DFT results

formula; functional; remark; structural energy difference relative to the P21/c form [meV/atom]
anatase hafnium oxide; revPBE; doubtful: it includes the strain energy of another functional's geometry; -32.42